{"compound": "LuCu3O3", "space_group": "Im-3", "method": "r2SCANh", "calculated minimum direct band gap [eV]": 2.14, "calculated electronic band gap E_g with SOC included [eV]": 1.95, "ρ_calc [g/cc]": 7.79, "energy relative to competing phases [meV/atom]": 99}
{"compound": "zinc-blende ZnS", "space_group": "F-43m", "system": "no spin", "experimental value": "ZnS (β, F-43m): band gap 3.6 eV (0 K)", "method": "r2SCAN+rVV10", "calculated minimum direct band gap [eV]": 2.70}
{"compound": "Na16In4GeTe12", "space_group": "I23", "method": "HSE06", "calculated minimum direct band gap [eV]": 1.88, "ρ_calc [g/cc]": 4.01, "energy relative to competing phases [meV/atom]": 41}
{"compound": "alpha-Bi2O3", "space_group": "P21/c", "experimental value": "Bi2O3 (β, tetragonal, P-421c): band gap 2.58 eV", "method": "r2SCAN+rVV10", "calculated minimum direct band gap [eV]": 2.86}
{"compound": "ordered W0.75Mo0.25Se2", "space_group": "P-6m2", "method": "HSE06", "calculated minimum direct band gap [eV]": 1.64}
{"compound": "Na2BaW2O8", "space_group": "R-3", "method": "HSE06", "calculated minimum direct band gap [eV]": 6.85, "calculated electronic band gap E_g with SOC included [eV]": 6.65}
{"compound": "MgNb4Se8", "space_group": "F-43m", "method": "HSE06", "calculated minimum direct band gap [eV]": 0.74}
{"compound": "In2Ga2TeSe3Cl4", "space_group": "P1", "method": "HSE06", "calculated minimum direct band gap [eV]": 3.12, "ρ_calc [g/cc]": 3.81, "energy relative to competing phases [meV/atom]": 18}
{"compound": "chalcopyrite CdSiSb2", "method": "HSE06", "calculated minimum direct band gap [eV]": 0.94}
{"compound": "ZnPt2O3", "space_group": "I-4m2", "method": "HSE06", "calculated minimum direct band gap [eV]": 1.77}
{"compound": "BaAu2O2", "space_group": "I4/mmm", "method": "r2SCAN", "calculated minimum direct band gap [eV]": 2.17}
{"compound": "PbSb2S4", "space_group": "Pnma", "experimental value": "band gap 1.13 eV (zinkenite, F5_6 orthorhombic, 300 K, photoconductivity spectra)", "method": "r2SCAN", "calculated minimum direct band gap [eV]": 1.04}